Crystal  System  Theory  Remark  Result
amorphous SiO2 surface bearing 4.1 OH per square nanometer  etch step (*O)2SiF2 + SF4(g) → (*O)SiF3 + *OSF3 (SF4 breaking the Si-O back bond; once the site has reacted with 1 HF), Si site, starting coordination 2 F (1.57, 1.58 Å) + 2 O (1.59, 1.61 Å), rupture of the 1.61 Å bond, lateral cell area 1.45 nm²  HSE06-D3(BJ)//r²SCAN+rVV10  one patch of a glass that a learned potential made; one site of one small amorphous model; the surface is metastable, as it has a lower form  theoretical thin-slab energy gap before the reaction step, taking surface states into account 7.41 eV; HOMO level of the slab before the etch step (E_vac = 0) -8.98 eV; energy of the lowest unoccupied state of the initial slab, referenced to vacuum -1.57 eV; theoretical energy gap E_g of the thin slab with its surface states after reaction, before product desorption 6.70 eV
amorphous Si3N4 with 4.3 F and 4.3 NH per nm²  etch step (*N)2(*NH)SiF + H2O(g) → (*N)(*NH)SiF(OH) + *NH (H2O breaking the Si-N back bond (to *N)), at the Si that starts bonded to F at 1.59, N at 1.69, N at 1.80 and N at 1.84 Å, whose 1.84 Å bond breaks, 1.16 nm² cell  HSE06-D3(BJ)//r²SCAN+rVV10  one patch of a glass that a learned potential made; one site of one small amorphous model; the surface is metastable, as it has a lower form  theoretical thin-slab energy gap before the reaction step, taking surface states into account 4.96 eV; HOMO level of the slab before the etch step (E_vac = 0) -6.93 eV; energy of the lowest unoccupied state of the initial slab, referenced to vacuum -1.96 eV; theoretical transition-state bandgap of the thin slab with surface states 4.90 eV